Calculated properties

formula; symmetry; functional; softest optical mode frequency at q = 0 (negative if unstable) [cm⁻¹]
ScSn2; Cmcm; r2SCAN meta-GGA; 58.27